Simulation summary

At the RPBE ΔSCF on r2SCAN+rVV10 geometries level, a C atom (bonded to 3 H and C; one of 4 alike) of gaseous bis(1-dimethylamino-2-methyl-2-propoxo)tin (Sn(dmamp)2) (isolated-molecule calculation) shows a core-level C 1s binding energy (from the vacuum level, calibrated to one measured line) of 289.67 eV and a core-level C 1s binding-energy shift (relative to C bonded to 4 H in gaseous CH4) of -1.17 eV. At the optB88-vdW on rev-vdW-DF2 geometries level, an ordered monolayer of the amine C6H7N (R-NH2 → RNH2*, R = phenyl) on bare anatase TiO2(101) (3.45 molecules per nm², 2 per cell) (remark: not checked against measurements) shows a reaction energy per molecule (from the uncoated surface and the gas, negative if favourable) of -1.58 eV. According to r2SCAN+rVV10//rev-vdW-DF2, the reaction MoCl4* + SiH3* → MoCl3* + SiH3Cl* on Si-terminated Mo3Si(110) (remark: the same calculation in rev-vdW-DF2 missed its lab check) has an activation barrier from the separately adsorbed reactants of 0.76 eV. At the ωB97M(2)//PBE0-D3(BJ) level, the gas-phase reaction In(hfac)3 → In(hfac)2 + hfac (hfac: hexafluoroacetylacetonato) (remark: not checked against measurements) shows a bond dissociation enthalpy at 298 K of 393.7 kJ/mol. According to r2SCAN+rVV10, Hf$_{0.5}$Zr$_{0.5}$O$_{2}$:Ba (Pca2₁, 6.25% cation-site substitution, 3.12% of O sites vacant for charge balance) (zero stress, single Hf$_{15}$Zr$_{15}$Ba$_{2}$O$_{62}$ SQS, single domain, axis 1 ∥ long axis, axis 3 ∥ P (fluorite reference)) (remark: not checked against measurements) has an elastic constant C44 of 87 GPa, an elastic constant C55 of 80 GPa and an elastic constant C66 of 105 GPa. At the r2SCAN+rVV10 level, the reaction TiCl4 → TiCl3* + Cl* at a full inhibitor layer of bis(dimethylamino)dimethylsilane (bound by SiMe2(NMe2)2 → SiC4H12N* + C2H6N*; 1.1 per nm²) on pristine TiN(100) (1.78 nm² periodic slab model) shows a reacting Ti-Cl distance at the transition state (shorter of two) of 2.78 Å, a reacting Ti-Cl distance at the transition state (longer of two) of 3.17 Å and a reacting Ti-Ti distance at the transition state of 3.09 Å. According to transition-state theory with Eckart tunneling on r2SCAN-D4//ωB97X-D3(BJ), the gas-phase oxidative addition Mo(CH2CHCH2)Cp(CO) + NH3 → MoH(CH2CHCH2)(NH2)Cp(CO) (remark: the same calculation in ωB97M-V missed its lab check on rates; may be far slower at low pressure) has a log10 of the rate constant in cm³ molecule⁻¹ s⁻¹ (100 °C, high-pressure limit) of -15.8, a log10 of the rate constant in cm³ molecule⁻¹ s⁻¹ (200 °C, high-pressure limit) of -15.4, a log10 of the rate constant in cm³ molecule⁻¹ s⁻¹ (300 °C, high-pressure limit) of -15.1 and a log10 of the rate constant in cm³ molecule⁻¹ s⁻¹ (400 °C, high-pressure limit) of -14.9. At the r2SCAN level, a single O$_{2}$ molecule in an interstitial position in amorphous 1:5 In-Zn oxide (site bordering a void, geometry at charge 0: spin-triplet O$_{2}$, one O without metal bonds, the other with d(O–Zn) = 2.34 Å) (remark: a learned potential made the glass; not checked against measurements, and a related check on crystals missed; one site in one model; includes a lasting rearrangement of the glass) shows an effective correlation energy U of 1.37 eV.